First-principles data

At the MACE-MPA-0 (machine-learned potential) level, orthorhombic Cu1 O1 Tl1 in #47 shows a modulus of rigidity (Hill average) of 11.40 GPa, an E_Hill of 31.55 GPa, a frequency of the highest optical mode at Γ in the computed cell of 725.4 cm⁻¹ and an isotropic Poisson ratio (VRH) of 0.384.